Computed values

Compound & Symmetry & Method & Remark & Mixing energy relative to Nb and Ta in the Im-3m structure [meV atom⁻¹] \\
\hline
ordered Ta0.25Nb0.75 & Fm-3m, cubic & LAK & doubtful: it includes the strain energy of another functional's geometry & 4.449 \\